Computed values

With r²SCAN+rVV10, we obtain for rhombohedral zirconium monochloride in R-3m a plasma energy of 1.10 eV, a Fermi velocity v_F (rms) of 1.98 ×10⁵ m/s, a ρ_0 × λ of 92.2 ×10⁻¹⁶ Ω m², a minimum plasma frequency of 0.19 eV, a plasma frequency along the direction where it is highest of 1.34 eV and a resistivity–mean free path product along the best axis of 62.9 ×10⁻¹⁶ Ω m².
Calculations on Pd3Pt2Ag in P4/mmm with DFT-r2SCAN yield an unscreened Drude plasma energy of 5.87 eV, a smallest eigenvalue of the unscreened plasma frequency tensor of 4.88 eV, a Q_LSP (−ε′/ε″) at 633 nm of 0.85, a total solar absorptance of an opaque surface of 25 %, a VLT (10 nm film) of 22 % and a hyperbolic spectral bandwidth Δ(ħω) of 0.00 eV.